First-principles data

r2SCAN meta-GGA predicts that La2Ir3PtGa4 (space group P-4m2) has an unscreened intraband plasma energy of 3.92 eV, a minimum unscreened plasma energy over polarizations of 3.06 eV, a lowest plasmon energy of 14.14 eV, a solar absorptance at zero transmittance of 42 %, a luminous transmittance of a 10 nm thick film of 24 % and a width of the photon-energy range with hyperbolic dispersion of 0.00 eV.

r2SCAN meta-GGA predicts that Ti2Au3Zn3 (space group R3m) has an unscreened intraband plasma energy of 3.37 eV, a minimum unscreened plasma energy over polarizations of 3.14 eV, a lowest plasmon energy of 12.77 eV, a solar absorptance at zero transmittance of 47 %, a luminous transmittance of a 10 nm thick film of 36 % and a width of the photon-energy range with hyperbolic dispersion of 0.00 eV.

r2SCAN meta-GGA predicts that DyAu2Si2 (space group I4/mmm) has an unscreened intraband plasma energy of 5.06 eV, a lowest plasmon energy of 15.46 eV, a solar absorptance at zero transmittance of 45 %, a luminous transmittance of a 10 nm thick film of 24 %, a width of the photon-energy range with hyperbolic dispersion of 0.00 eV and an absorptive part ε2 of the interband dielectric function averaged from 800 to 2500 nm of 24.

r2SCAN meta-GGA predicts that MnRh2Ir5 (space group I4/mmm) has an unscreened intraband plasma energy of 5.92 eV, a minimum unscreened plasma energy over polarizations of 4.44 eV, a LSPR quality factor −ε′/ε″ (λ = 633 nm) of 0.57, a solar absorptance at zero transmittance of 23 %, a luminous transmittance of a 10 nm thick film of 9 % and a width of the photon-energy range with hyperbolic dispersion of 0.00 eV.

r2SCAN meta-GGA predicts that BaCaAu2In (space group I-4m2) has an unscreened intraband plasma energy of 3.80 eV, a minimum unscreened plasma energy over polarizations of 3.40 eV, a lowest plasmon energy of 8.91 eV, a LSPR quality factor −ε′/ε″ (λ = 633 nm) of 0.63, a solar absorptance at zero transmittance of 39 % and a luminous transmittance of a 10 nm thick film of 40 %.

r2SCAN meta-GGA gives BaAg4Sn6 (space group P-6m2) an unscreened intraband plasma energy of 4.56 eV, a minimum unscreened plasma energy over polarizations of 4.45 eV, a lowest plasmon energy of 11.45 eV, a LSPR quality factor −ε′/ε″ (λ = 633 nm) of 0.86, a solar absorptance at zero transmittance of 24 % and a luminous transmittance of a 10 nm thick film of 21 %.

r2SCAN+rVV10 gives Tm5Sb3 (space group Pnma) an unscreened intraband plasma energy of 1.48 eV, a minimum unscreened plasma energy over polarizations of 1.38 eV, a lowest plasmon energy of 15.15 eV, a solar absorptance at zero transmittance of 53 %, a luminous transmittance of a 10 nm thick film of 39 % and a width of the photon-energy range with hyperbolic dispersion of 0.00 eV.

r2SCAN meta-GGA predicts that Pt6AgB3 (space group Cm) has an unscreened intraband plasma energy of 3.85 eV, a minimum unscreened plasma energy over polarizations of 3.00 eV, a LSPR quality factor −ε′/ε″ (λ = 633 nm) of 0.16, a solar absorptance at zero transmittance of 38 %, a luminous transmittance of a 10 nm thick film of 23 % and a width of the photon-energy range with hyperbolic dispersion of 0.00 eV.